First-principles data

PdNb2Se3S3, nanosheet by r2SCAN meta-GGA (remark: doubtful: it includes the strain energy of another functional's geometry) -> ΔE_mix vs. isostructural 2D PdNb2S6 and 2D PdNb2Se6 -1.691 meV atom⁻¹